Simulation summary

Q: What does HSE06 give for double perovskite Ba$_{2}$CaTeO$_{6}$?
A: The net magnetization is 0.00 Bohr magnetons per atom.

Task: estimate the r2SCAN result for DyCdIn in P$\bar{6}$2m, hexagonal (remark: 4f moments left out).
Answer: net magnetization 0.00 Bohr magnetons per atom